Simulation summary

At the r2SCAN level, the (100) surface of NaNbO2F2 (P21/c) (ending in F over Na) shows a displacement of surface fluorine atoms away from the middle of the slab of -0.02 angstrom.
At the r2SCAN level, an intermetallic YPt₂Sn(112̄0) slab (P6₃/mmc) (terminated by YPt₂Sn over YPt₂Sn) shows a displacement of surface tin atoms away from the middle of the slab of 0.10 angstrom, a displacement of surface yttrium atoms away from the middle of the slab of -0.10 angstrom and a displacement of surface platinum atoms away from the middle of the slab of -0.16 angstrom.
According to r2SCAN, a (001) slab of yttrium bismuth tungsten oxide Y₂BiWO₈ (Cmmm) (terminated by a half layer of BiO₂ over Y) has a displacement of surface bismuth atoms away from the middle of the slab of 0.25 angstrom.
According to r2SCAN, a (100) slab of zirconium niobium telluride Zr₄NbTe₄ (I4/m) (terminated by Te over Zr) has a displacement of surface tellurium atoms away from the middle of the slab of 0.04 angstrom.
According to r2SCAN, a Ti₃O₃N₂(110) slab (Cmcm) (terminated by 2 N over O) has a displacement of surface nitrogen atoms away from the middle of the slab of -0.03 angstrom.
At the r2SCAN level, an orthorhombic RuTe₂(010) slab (terminated by Te over Ru) shows a displacement of surface tellurium atoms away from the middle of the slab of 0.02 angstrom.
At the r2SCAN level, a (001) slab of strontium lutetium oxide SrLu₂O₄ (Pnma) (terminated by O over O and Sr) shows a displacement of surface oxygen atoms away from the middle of the slab of -0.19 angstrom.
According to r2SCAN, a (110) slab of copper tungsten oxide CuWO₄ (P1̄) (terminated by O over WO) has a displacement of surface oxygen atoms away from the middle of the slab of -0.40 angstrom.